Simulation summary

CaMgFe6O10 (Amm2) / DFT (PBEsol) (remark: doubtful) / average volume per atom 9.6 Å^3/atom
AgCu2AsSe3S (Cm) / MACE-MPA-0 (machine-learned potential) / average volume per atom 22.6 Å^3/atom